DFT results

the gas-phase dissociative ionization e⁻ + SiHMe(OEt)2 → SiH(OEt)2⁺ + CH3 + 2 e⁻ was studied in r2SCAN-D4//ωB97X-D3(BJ) (remark: not checked against measurements), where its reaction threshold energy from thermochemistry at 0 K equals 10.00 eV.

Within r2SCAN-D4//ωB97X-D3(BJ), GeHF2⁺ formation from gas-phase GeH2F2 (e⁻ + GeH2F2 → GeHF2⁺ + H + 2e⁻) (remark: not checked against measurements) is found to have a reaction threshold energy from thermochemistry at 0 K of 12.48 eV.

Within B2GP-PLYP-D3(BJ)//ωB97X-D3(BJ), the gas-phase dissociative electron attachment e⁻ + InMe3(NH3) → InMe2(NH3) + CH3⁻ (remark: not checked against measurements) is found to have a reaction threshold energy from thermochemistry at 0 K of 2.82 eV.

Within CCSD(T)//ωB97X-D3(BJ), the gas-phase dissociative electron attachment e⁻ + Ga(OMe)3 → Ga(OMe)2⁻ + OCH3 (remark: not checked against measurements) is found to have a reaction threshold energy from thermochemistry at 0 K of 1.65 eV.